bare Al(111), ordered monolayer of the sulfonic acid C6H6O3S (R-SO3H → RSO3* + ½ H2, R = phenyl), 4.84 molecules per nm², 2 per cell / BEEF-vdW on rev-vdW-DF2 geometries (remark: not checked against measurements) / work function of the surface without the monolayer 4.28 eV
bare Cu(110) surface, ordered monolayer of the amine C10H6F17N (R-NH2 → RNH2*, R = 1H,1H,2H,2H-perfluorodecyl), 3.72 molecules per square nanometre, with 2 in the computational cell / rev-vdW-DF2 (remark: not checked against measurements) / work function of the surface without the monolayer 4.73 eV
bare Nb(110) surface, ordered monolayer of the carboxylic acid C19H38O2 (R-COOH → RCOO* + ½ H2, R = octadecyl), 5.21 molecules per square nanometre, with 2 in the computational cell / optB88-vdW on rev-vdW-DF2 geometries (remark: not checked against measurements; noisy by about 0.05 eV) / work function of the surface without the monolayer 4.71 eV
bare Ti(0001) surface, ordered monolayer of the thiol C4H10S (R-SH → RS* + ½ H2, R = butyl), 5.39 molecules per square nanometre, with 2 in the computational cell / rev-vdW-DF2 (remark: not checked against measurements; r2SCAN+rVV10's magnetism here may be an artefact) / work function of the surface without the monolayer 4.58 eV
bare Rh(111) surface, ordered monolayer of the thiol C7H8S (R-SH → RS* + ½ H2, R = benzyl), 4.6 molecules per square nanometre, with 2 in the computational cell / optB88-vdW on rev-vdW-DF2 geometries (remark: not checked against measurements; noisy by about 0.05 eV) / work function of the surface without the monolayer 5.47 eV
bare Ag(111) surface, ordered monolayer of the alcohol C4H10O (R-OH → RO* + ½ H2, R = butyl), 3.97 molecules per square nanometre, with 2 in the computational cell / optB88-vdW on rev-vdW-DF2 geometries (remark: not checked against measurements; noisy by about 0.05 eV) / work function of the surface without the monolayer 4.78 eV
bare Pt(111) surface, ordered monolayer of the phosphonic acid C4H11O3P (R-PO(OH)2 → RPO3H* + ½ H2, R = butyl), 4.28 molecules per square nanometre, with 2 in the computational cell / optB88-vdW on rev-vdW-DF2 geometries (remark: not checked against measurements; noisy by about 0.05 eV) / work function of the surface without the monolayer 5.99 eV
bare Mo(110), ordered monolayer of the carboxylic acid C12H22O2 (R-COOH → RCOO* + ½ H2, R = undec-10-enyl), 4.77 molecules per nm², 1 per cell / BEEF-vdW on rev-vdW-DF2 geometries (remark: not checked against measurements) / work function of the surface without the monolayer 4.79 eV
unmodified RuAl (110) surface, ordered monolayer of the carboxylic acid C7H6O2 (R-COOH → RCOO* + ½ H2, R = phenyl), 3.19 molecules per square nanometre, with 2 in the computational cell / BEEF-vdW on rev-vdW-DF2 geometries (remark: not checked against measurements; r2SCAN+rVV10's magnetism here may be an artefact) / work function of the surface without the monolayer 4.91 eV
bare Ru(0001) surface, ordered monolayer of the alkyne C12H5F17 (R-C≡CH → RCC* + ½ H2, R = 1H,1H,2H,2H-perfluorodecyl), 3.17 molecules per square nanometre, with 2 in the computational cell / optB88-vdW on rev-vdW-DF2 geometries (remark: not checked against measurements; noisy by about 0.05 eV) / work function of the surface without the monolayer 5.32 eV
bare β-Mo2N(001), ordered monolayer of the thiol C12H26S (R-SH → RS* + ½ H2, R = dodecyl), 5.54 molecules per square nanometre, with 1 in the computational cell / optB88-vdW on rev-vdW-DF2 geometries (remark: not checked against measurements; r2SCAN+rVV10's magnetism here may be an artefact; noisy by about 0.05 eV) / work function of the surface without the monolayer 4.15 eV
bare W(110) surface, ordered monolayer of the carboxylic acid C13H23F3O2 (R-COOH → RCOO* + ½ H2, R = 12,12,12-trifluorododecyl), 4.72 molecules per square nanometre, with 1 in the computational cell / r²SCAN+rVV10 on rev-vdW-DF2 geometries (remark: not checked against measurements) / work function of the surface without the monolayer 5.02 eV